Simulation summary

wurtzite ZnO [P63mc], Ag on Zn's site next to a vacancy of Zn, charge +1, spin 1, about C1 symmetry, nucleus: Zn with 4 O at 1.94 to 2.02 Å, 3.97 Å from the atom with the most spin / DD-PBE0 on HSE06 geometries (remark: the ground state is unsure; the isotropic part lacks core polarization) / ⁶⁷Zn Fermi contact parameter a -10.6 MHz / b(⁶⁷Zn) (hyperfine convention A∥ = a + 2b) -1.07 MHz